{"formula": "SiI3OH adsorbed on Si-terminated tetragonal MoSi2(112)", "xc": "rev-vdW-DF2", "shortest I-Si distance (adsorbate I, surface Si) [Å]": 3.02, "intramolecular O–H bond length of the adsorbed species [Å]": 0.99, "intramolecular O–Si bond length of the adsorbed species [Å]": 1.63, "max. Si-I bond length (adsorbate) [Å]": 2.52}
{"formula": "atomic I adsorbed on Si-terminated CoSi2(111) precovered with 6.3 I per nm²", "case": "1.12 nm² of surface per periodic cell", "xc": "rev-vdW-DF2", "shortest I-Si distance (adsorbate I, surface Si) [Å]": 2.60, "shortest I-Co distance (adsorbate I, surface Co) [Å]": 2.70}
{"formula": "CH3I adsorbate on PtSi(011) with Si termination, indexed with axes b < a < c", "xc": "rev-vdW-DF2", "shortest I-Si distance (adsorbate I, surface Si) [Å]": 2.83, "max. C-H bond length (adsorbate) [Å]": 1.10, "intramolecular C–I bond length of the adsorbed species [Å]": 2.16}
{"formula": "CH3I adsorbed on Ni/Si-terminated NiSi(111)", "xc": "rev-vdW-DF2", "shortest I-Si distance (adsorbate I, surface Si) [Å]": 2.88, "intramolecular C–H bond length of the adsorbed species [Å]": 1.09, "intramolecular C–I bond length of the adsorbed species [Å]": 2.18}
{"formula": "I2 on Si-terminated MnP-type RhSi(011), axes b < a < c", "xc": "rev-vdW-DF2", "remark": "some starts fell apart, so it may be short-lived", "shortest I-Si distance (adsorbate I, surface Si) [Å]": 2.58, "shortest I-Rh distance (adsorbate I, surface Rh) [Å]": 3.01, "intramolecular I–I bond length of the adsorbed species [Å]": 3.00}